Ni3Si (Pm-3m) / r²SCAN / mean E_vac for a set of vacancies 1.61 eV
Co6AlGe (P4/mmm) / r²SCAN / mean E_vac for a set of vacancies 1.07 eV
EuAu2In4 (Pnma) / r²SCAN / mean E_vac for a set of vacancies 0.83 eV
Zr3Rh4Si4 (Immm) / r²SCAN / mean E_vac for a set of vacancies 2.14 eV